Crystal & Space group & Functional & Enthalpy of mixing ΔH$_{mix}$ from the R$\bar{3}$m end members ScRh$_4$In$_3$ and ScPt$_4$In$_3$ [meV atom⁻¹] \\
\hline
Sc$_2$PtRh$_7$In$_6$ & Pm & hybrid DFT (HSE06) & 8.433 \\